Formula; Symmetry; System; Theory; Remark; Result; lab value
orthorhombic Al3RuNb8C4; No. 44; -; DFT (PBEsol); -; density of states within about 0.4 eV of the Fermi level 0.413 states/eV per atom; -
rhombohedral GeBi2Se4; No. 166; neutral Se(Bi) defect, +0.8% biaxial epitaxial strain on (0001) (ordered-phase indexing), 28-atom simulation cell; DFT (PBEsol); -; density of states within about 0.4 eV of the Fermi level 0.425 states/eV per atom; -
cubic Al2Np; No. 227; -; SOGGA; -; "density of states within about 0.4 eV of the Fermi level 1.910 states/eV per atom; spin polarisation near the Fermi level 68.01 %; largest spin moment on one atom 3.815 μB"; ordered moment 1.5 μB (cubic Laves phase (MgCu2 type), for Np, neutron diffraction or Mössbauer)
tetragonal Al7AgLa2; No. 115; -; OFR2; -; density of states within about 0.4 eV of the Fermi level 0.371 states/eV per atom; -
Nb3Au; Pm-3n; Li substituting for Nb, 1 in 24; r2SCAN+SOC; -; density of states within about 0.4 eV of the Fermi level 1.010 states/eV per atom; -
rhombohedral AlZnSrBa; No. 160; -; DFT (PBEsol); -; density of states within about 0.4 eV of the Fermi level 0.996 states/eV per atom; -
Zr4C2SbS; P-6m2; neutral Zr vacancy (site 2 of 2), 32-atom cell; hybrid DFT (HSE06); -; density of states within about 0.4 eV of the Fermi level 0.313 states/eV per atom; -
tetragonal Pt12FeHf3; No. 123; neutral V(Hf) defect (site 1 of 2), 32 atoms per supercell; r2SCAN+rVV10; -; "density of states within about 0.4 eV of the Fermi level 0.581 states/eV per atom; spin polarisation near the Fermi level -9.67 %; net spin moment of the cell 10.2 μB; largest spin moment on one atom 3.701 μB"; -
tetragonal ZnCo3Sc4; No. 123; In(Zn) defect, 1/4 substitution; r2SCAN+rVV10; -; "density of states within about 0.4 eV of the Fermi level 0.502 states/eV per atom; spin polarisation near the Fermi level 15.77 %; net spin moment of the cell 3.906 μB; largest spin moment on one atom 1.291 μB"; -
monoclinic Ni8Co4Y; No. 12; neutral V(Ni) defect (10-fold site), 26 atoms per supercell; DFT (PBEsol); -; "density of states within about 0.4 eV of the Fermi level 1.379 states/eV per atom; spin polarisation near the Fermi level -63.10 %; net spin moment of the cell 19.58 μB; largest spin moment on one atom 1.630 μB"; -
monoclinic SnSi5C4Ge2; No. 6; neutral V(Si) defect (site 3 of 5), 24 atoms per supercell; vdW-DF-cx; -; density of states within about 0.4 eV of the Fermi level 0.133 states/eV per atom; -
tetragonal Al3GaZn4Y2; No. 115; -; MVS; -; density of states within about 0.4 eV of the Fermi level 0.249 states/eV per atom; -
trigonal TiTa2Ba3O9; No. 164; -; HSE12s; -; density of states within about 0.4 eV of the Fermi level 0.212 states/eV per atom; -
tetragonal InPd5Ge; No. 123; Zn(Pd) defect (12-fold site), 1/20 substitution; r2SCAN+D3(BJ)-ATM+SOC; -; density of states within about 0.4 eV of the Fermi level 0.226 states/eV per atom; -
cubic V6GeSb; No. 200; Zn(Ge) defect, 1/4 substitution; r2SCAN-L; -; density of states within about 0.4 eV of the Fermi level 1.209 states/eV per atom; -
tetragonal AuCaF4; No. 140; neutral Ca(Au) defect, 24 atoms per supercell; HSE03; doubtful: the average over energy may be far from the value at the Fermi level itself, and can even change the other way; density of states within about 0.4 eV of the Fermi level 0.328 states/eV per atom; -
hexagonal Al3ZnTi2; No. 194; neutral Al(Zn) defect, 36 atoms per supercell; vdW-DF2; -; density of states within about 0.4 eV of the Fermi level 0.669 states/eV per atom; -
tetragonal Ag3MgCa4; No. 123; -; SG4; -; density of states within about 0.4 eV of the Fermi level 0.735 states/eV per atom; -
rhombohedral CoRu5; No. 155; neutral O(i) defect, 24 atoms per supercell; DFT (LDA); -; density of states within about 0.4 eV of the Fermi level 0.934 states/eV per atom; -
hexagonal CuAuPt2; No. 194; Zn(Cu) defect, 12.5% Zn substitution; hybrid DFT (HSE06); -; density of states within about 0.4 eV of the Fermi level 0.351 states/eV per atom; -
triclinic Pt3Mg5; No. 2; -; HISS; -; density of states within about 0.4 eV of the Fermi level 0.284 states/eV per atom; -
Ta2TiPt2Se10; Cm; -; rVV10; -; density of states within about 0.4 eV of the Fermi level 0.378 states/eV per atom; -
orthorhombic Au2NiCo3Mn2N; No. 42; -; DFT (PBEsol); -; "density of states within about 0.4 eV of the Fermi level 0.830 states/eV per atom; spin polarisation near the Fermi level -21.79 %; largest spin moment on one atom 2.711 μB; energy of mixing from Mn2Ni4Au2N and Mn2Co4Au2N in the I4/mmm structure 5.757 meV/atom"; -
MgLa2Pt3Sn4; P-4m2; neutral La vacancy, 30-atom cell; DFT (r2SCAN); -; density of states within about 0.4 eV of the Fermi level 0.449 states/eV per atom; -
tetragonal Ru4VSi3; No. 123; -; optB88-vdW; -; "density of states within about 0.4 eV of the Fermi level 0.525 states/eV per atom; spin polarisation near the Fermi level 56.96 %; largest spin moment on one atom 1.021 μB"; -
hexagonal RuI3; No. 193; neutral O(i) defect, 24 atoms per supercell; r2SCAN+D3(BJ); doubtful: the cells may differ in a second way, such as a distortion that only some of them made, so their differences needn't come from the stated change; density of states within about 0.4 eV of the Fermi level 0.553 states/eV per atom; -
rhombohedral TaTi3C2N2; No. 166; Nb(Ta) defect, 1/4 substitution; hybrid DFT (HSE06); -; density of states within about 0.4 eV of the Fermi level 0.295 states/eV per atom; -
trigonal Co5RhRu2; No. 156; Fe(Ru) defect (site 1 of 2), 25% Fe substitution; DFT (r2SCAN); -; "density of states within about 0.4 eV of the Fermi level 0.967 states/eV per atom; spin polarisation near the Fermi level -30.46 %; net spin moment of the cell 22.15 μB; largest spin moment on one atom 2.975 μB"; -
PtSi2; Fm-3m; Zn substituting for Pt, 1 in 16; DFT (r2SCAN); -; density of states within about 0.4 eV of the Fermi level 0.310 states/eV per atom; -
L12 TiIr3; Pm-3m; -; vdW-DF-cx; -; density of states within about 0.4 eV of the Fermi level 0.723 states/eV per atom; -
hexagonal RhRu3; No. 194; Mn(Ru) defect, 1/18 substitution; DFT (r2SCAN); -; "density of states within about 0.4 eV of the Fermi level 0.883 states/eV per atom; spin polarisation near the Fermi level 3.92 %; net spin moment of the cell 2.559 μB; largest spin moment on one atom 3.499 μB"; -
tetragonal W6NbTa; No. 123; neutral V(Ta) defect, 32 atoms per supercell; DFT (r2SCAN); -; density of states within about 0.4 eV of the Fermi level 0.517 states/eV per atom; -